DFT results

H2S/zb-ZnS(110) (one molecule per top-layer Zn, 1/3 dissociated into SH and H), band of the wag of SH2 bonded to Zn (mixed with the rock of SH2 bonded to Zn; the higher in wavenumber of 2 such; one mode per cell) at the reacting site after the step S-H* + HfCl4 → S-HfCl3* + HCl, 1.2 nm² per periodic cell by rev-vdW-DF2 (remark: not checked against measurements; the product may have lower forms) -> IR intensity per cell with the field normal to the surface 2.6 km/mol
rhombohedral perovskite lanthanum aluminate, point defect Pb_{Al} by r2SCAN with HSE06 band edges (remark: this method missed its lab check on levels) -> zero-phonon transition energy for hole capture by the q = -1 defect 3.54 eV, reorganization energy for hole capture by the q = -1 defect 1.17 eV, average phonon energy for hole capture in charge state -1 54 meV, Huang–Rhys factor S (lower bound, hole capture, q = -1) 21.7, classical barrier ΔEb for non-radiative hole capture in the -1 charge state 1.19 eV, PL band width W(300 K) for hole capture by the -1 state 0.67 eV
clean AlSb(110) surface, reaction Ga(C2H5)3(g) → Ga(C2H5)2* + C2H5* (dissociative adsorption; Ga(C2H5)2 goes to the Sb atom and C2H5 to the Al atom) at two bonded surface atoms (bare Al and bare Sb), in-plane supercell area 1.61 nm² by r2SCAN+rVV10 -> Bader charge of the reacting Sb atom at the transition state -1.62 e, Bader charge of the reacting Al atom at the transition state 1.96 e, Bader charge of the reacting Ga atom at the transition state 1.10 e, Bader charge of the reacting C atom at the transition state -0.74 e
the reactant complex of the gas-phase ligand exchange InF3 + SiH2Cl2 → InHF2 + SiHCl2F, singlet by ωB97X-D3(BJ) -> d(Si–F) for the bond formed by the reaction 2.44 Å, Mayer bond order of the new Si–F bond made by the reaction 0.16